First-principles data

Compound, Symmetry, Theory, Result
Pb3Ge3STe5, Pmmm, SevenNet-0 (machine-learned potential), ΔE_f -0.19 eV atom⁻¹
Zr4AlCd, P-6m2, PET-OMAD-S (machine-learned potential), polycrystalline shear modulus in the Voigt-Reuss-Hill approximation 38.75 GPa; aggregate Young's modulus Y (VRH) 102.6 GPa; C11 154.2 GPa; C12 92.34 GPa; C13 51.50 GPa; C33 172.7 GPa
HfSi3O8, C222, DFT-PBEsol, theoretical minimum direct band gap 4.759 eV
Ba2Ca2Fe2Al3, P63/mmc, DFT-PBE, largest single-site spin moment (m_max) 2.450 μB